Calculations on monoclinic Ga<sub>4</sub>Sb<sub>3</sub>As (space group No. 8) (biaxially strained by -1% in the (001) plane) with PBE yield an E<sub>strained</sub> − E<sub>unstrained</sub> of 1.850 meV atom⁻¹ and an average in-plane stress (σ<sub>xx</sub> + σ<sub>yy</sub>)/2 (tensile > 0) of -0.967 GPa. As measured, InP (F-43m) has a band gap of 1.3 eV (p-type). Calculations on zinc-blende InP (space group F-43m) with PBE0 yield a calculated energy gap of 2.0 eV. With PET-OMat-S (machine-learned potential), we obtain for Ga6BAs3Sb4 (space group R3m) (remark: without LO-TO splitting) a highest Γ-point phonon frequency of 574 cm-1. Measurements on FeSe (P4/nmm) find a density of 6.7 g/cm³ (300 K). With rev-vdW-DF2, we obtain for cubic iron selenide (space group No. 225) (remark: not the ground state) a crystal density of 6.791 g/cc, a mean NN distance of 2.545 Å, a lattice parameter a of 5.090 Å and a shortest Fe nearest-neighbor distance of 2.545 Å. Calculations on rhombohedral RuNi<sub>2</sub>AgAl<sub>4</sub> (space group No. 166) (biaxially strained by +3.6% in the (0001) plane) with SCAN yield a density of states within about 0.2 eV of the Fermi energy of 0.309 states/eV per atom. With PBE+U, we obtain for orthorhombic Eu<sub>2</sub>GaAl<sub>2</sub>Ge<sub>4</sub> (space group No. 64) a largest atomic spin magnetic moment of 6.710 μ_B. Calculations on monoclinic Co<sub>3</sub>Ni<sub>2</sub>Si<sub>10</sub> (space group No. 12) with PBE yield an enthalpy of formation of -0.4 eV atom⁻¹. With BLYP, we obtain for rhombohedral La<sub>2</sub>ScAlO<sub>6</sub> (space group No. 148) (biaxially strained by -0.8% in the (0001) plane) a calculated energy gap of 4.5 eV.